Computed values

Yb2Te4SO14 in P-1 by r2SCAN meta-GGA → electron density of states mass 22 m_e, effective density of conduction states at 300 K 2.5e+21 per cm³, distance to the next conduction band of its spin 0.27 eV, hole mass 9.1 m_e, hole density of states mass 8.3 m_e, effective density of valence states at 300 K 6e+20 per cm³